IrSnS4 (space group P2/m) was studied in DFT (LDA) (remark: doubtful: it includes the strain energy of another functional's geometry), where its formation energy equals -0.54 eV/atom.
Within r2SCAN+rVV10, GeClBr (space group C2/m) is found to have a theoretical smallest direct gap of 2.790 eV.